the gas-phase protolysis TaCl5 + CH3CH(CH3)OH → Ta(CH3CH(CH3)O)Cl4 + HCl by r2SCAN-D4//ωB97X-D3(BJ) (remark: the same calculation in ωB97M-V missed its lab check on activation energies) => singlet TS enthalpy relative to isolated reactants (T = 298 K) -27.2 kJ mol⁻¹
bimolecular gas-phase exchange WCl6 + SiH2I2 → WCl5I + SiH2ClI by ωB97M-V//ωB97X-D3(BJ) (remark: not checked against measurements) => singlet TS enthalpy relative to isolated reactants (T = 298 K) 134.5 kJ mol⁻¹
gas-phase reaction SiPh(OMe)3 + HF → SiF(OMe)3 + C6H6 by ωB97M-V//PBE0-D3(BJ) (remark: not checked against measurements; the barrier from the reactants' complex may be much higher) => ΔH‡ (298 K), one step, relative to separated reactants 115.9 kJ mol⁻¹, apparent Gibbs free energy barrier of the single step at 298 K and 1 bar, relative to infinitely separated reactants 165 kJ mol⁻¹, apparent Gibbs free energy barrier of the single step at 500 K and 1 bar, relative to infinitely separated reactants 198 kJ mol⁻¹, apparent Gibbs free energy barrier of the single step at 700 K and 1 bar, relative to infinitely separated reactants 229 kJ mol⁻¹
the gas-phase reaction Sb(NHMe)3 → SbH(NHMe)2 + HN=CH2 by ωB97M(2)//PBE0-D3(BJ) (remark: not checked against measurements) => ΔH^‡(298 K), single step 207.6 kJ mol⁻¹
gas-phase reaction (CH3)2NNH2 → CH3NCH2 + NH3 by RPBE//PBE0-D3(BJ) (remark: the same calculation in ωB97M-V missed its lab check on main-group barriers) => ΔH‡_298 (single step) 268.7 kJ mol⁻¹
addition reaction WOCl4 + H2O → W(OH)2Cl4 in the gas phase by ωB97M-V//ωB97X-D3(BJ) (remark: not checked against measurements) => singlet TS enthalpy relative to isolated reactants (T = 298 K) 89.6 kJ mol⁻¹
gas-phase reaction HfCp2(OiPr)2 → HfCp2H(OiPr) + Me2CO by PBE0-D3(BJ) (remark: not checked against measurements) => ΔH^‡(298 K), single step 205.8 kJ mol⁻¹, ΔS^‡ for one step at 298 K, 1 bar -9 J/(mol K)
gas-phase reaction Ru(EtCp)(dmpd) + NH3 → Ru(EtCp)(NH2) + Hdmpd, dmpd: 2,4-dimethylpentadienyl by CCSD(T)//PBE0-D3(BJ) (remark: not checked against measurements; the saddle lies below the separated products; the barrier from the reactants' complex may be much higher) => ΔH‡ (298 K), one step, relative to separated reactants 106.5 kJ mol⁻¹
gas-phase reaction SiH2I2 + H2O → SiHI2(OH) + H2 by PBE0-D3(BJ) (remark: not checked against measurements; the barrier from the reactants' complex may be much higher) => ΔH‡ (298 K), one step, relative to separated reactants 125.0 kJ mol⁻¹, S(TS) − ΣS(separated reactants) at 298 K and 1 bar, one step -143 J/(mol K)
gas-phase reaction HiPr-amd → CH3CH(CH3)NC(CH3)NC(CH3)CH3 + H2, HiPr-amd: N,N'-diisopropylacetamidine by r2SCAN-D4//PBE0-D3(BJ) (remark: the same calculation in ωB97M-V missed its lab check on main-group barriers) => ΔH‡_298 (single step) 194.5 kJ mol⁻¹
gas-phase reaction HfCp(NMe2)3 + HF → HfCpF(NMe2)2 + HNMe2 by CCSD(T)//PBE0-D3(BJ) (remark: not checked against measurements; the reactants first form a complex; the barrier from the reactants' complex may be much higher) => ΔH‡ (298 K), one step, relative to separated reactants -45.5 kJ mol⁻¹
gas-phase reaction TeF2 + H2O → TeF(OH) + HF by ωB97M-V//PBE0-D3(BJ) (remark: not checked against measurements; the barrier from the reactants' complex may be much higher) => ΔH‡ (298 K), one step, relative to separated reactants 17.7 kJ mol⁻¹, apparent Gibbs free energy barrier of the single step at 298 K and 1 bar, relative to infinitely separated reactants 62 kJ mol⁻¹, apparent Gibbs free energy barrier of the single step at 500 K and 1 bar, relative to infinitely separated reactants 93 kJ mol⁻¹, apparent Gibbs free energy barrier of the single step at 700 K and 1 bar, relative to infinitely separated reactants 123 kJ mol⁻¹
gas-phase reaction Co(acac)2 + HF → CoF(acac) + Hacac, acac: acetylacetonato by PBE0-D3(BJ) (remark: not checked against measurements; the saddle lies below the separated products; the barrier from the reactants' complex may be much higher) => ΔH‡ (298 K), one step, relative to separated reactants 3.0 kJ mol⁻¹, S(TS) − ΣS(separated reactants) at 298 K and 1 bar, one step -129 J/(mol K)
gas-phase reaction BMe2(NHiPr) → BMe2(NH2) + propene by ωB97M(2)//PBE0-D3(BJ) (remark: not checked against measurements) => ΔH^‡(298 K), single step 354.8 kJ mol⁻¹
gas-phase reaction CoCp(CO) + B(OH)(OSiH3)2 → CoH(OB(OSiH3)2)Cp(CO), second reactant: a molecular model of boron's hydroxyl; surface modeled: silica by ωB97M-V//ωB97X-D3(BJ) (remark: not checked against measurements) => activation enthalpy ΔH‡ at 298 K for the triplet pathway from isolated reactants 124.1 kJ mol⁻¹
gas-phase reaction Hf(iPr)Cl3 → HfHCl3 + propene by ωB97M(2)//PBE0-D3(BJ) (remark: not checked against measurements) => ΔH^‡(298 K), single step 127.6 kJ mol⁻¹